magnesium scandium sulfide (MgSc2S3) [C2/m], spin-orbit: if heavy | phonons alone in r2SCAN, at 300 K | phonon contribution to the electrical resistivity at 300 K: 49.77 micro-ohm cm | conduction-electron mean free path at 300 K calculated with r2SCAN plus any correction for spin-orbit interaction: 3.4 nm
Mn2Pd5Zn [Cmmm] | phonons alone in PBEsol, with the spins held in order, at 300 K | phonon contribution to the electrical resistivity at 300 K: 5.00 micro-ohm cm | phonon-limited electron mean free path at 300 K: 36.0 nm
intermetallic Ta5W2 [I4/mmm], spin-orbit: if heavy | the Boltzmann equation for a metal (on r2SCAN's electron-phonon coupling, with PBEsol's spin-orbit correction) | phonon contribution to the electrical resistivity at 300 K: 14.85 micro-ohm cm | lowest principal value of ρ_e-ph at 300 K from r2SCAN with any correction for spin-orbit interaction: 13.16 micro-ohm cm | maximum-to-minimum directional resistivity ratio from r2SCAN with any spin-orbit coupling correction: 1.52 | electron mean free path λ (300 K): 4.8 nm | τ_Drude (300 K, r2SCAN, SOC-corrected where applicable): 6.9 fs | line resistivity at 8 nm linewidth and 300 K (square cross-section, r2SCAN with any spin-orbit coupling correction): 20.1 micro-ohm cm
intermetallic Pd2Ag [Immm], spin-orbit: if heavy | phonons alone in r2SCAN, at 300 K | phonon contribution to the electrical resistivity at 300 K: 5.82 micro-ohm cm | conduction-electron mean free path at 300 K calculated with r2SCAN plus any correction for spin-orbit interaction: 21.4 nm
iron cobalt gallium silicide (Fe2Co4GaSi) [P4/mmm] | phonons alone in PBEsol, with the spins held in order, at 300 K | phonon contribution to the electrical resistivity at 300 K: 6.55 micro-ohm cm | phonon-limited electron mean free path at 300 K: 18.2 nm
calcium zinc germanide (Ca3ZnGe3) [Imm2], spin-orbit: if heavy | phonons alone in r2SCAN, at 300 K | phonon contribution to the electrical resistivity at 300 K: 66.43 micro-ohm cm | conduction-electron mean free path at 300 K calculated with r2SCAN plus any correction for spin-orbit interaction: 5.9 nm
intermetallic Fe3Pt4Cu [P4/mmm] | phonons alone in PBEsol, with the spins held in order, at 300 K | phonon contribution to the electrical resistivity at 300 K: 4.66 micro-ohm cm | phonon-limited electron mean free path at 300 K: 35.0 nm
thorium lead carbide (Th2PbC) [P6_3/mmc], spin-orbit: if heavy | the Boltzmann equation for a metal (on r2SCAN's electron-phonon coupling, with PBEsol's spin-orbit correction) | phonon contribution to the electrical resistivity at 300 K: 84.55 micro-ohm cm | lowest principal value of ρ_e-ph at 300 K from r2SCAN with any correction for spin-orbit interaction: 60.80 micro-ohm cm | maximum-to-minimum directional resistivity ratio from r2SCAN with any spin-orbit coupling correction: 6.35 | conduction-electron mean free path at 300 K calculated with r2SCAN plus any correction for spin-orbit interaction: 3.0 nm | τ_Drude (300 K, r2SCAN, SOC-corrected where applicable): 4.3 fs | line resistivity at 8 nm linewidth and 300 K (square cross-section, r2SCAN with any spin-orbit coupling correction): 72.8 micro-ohm cm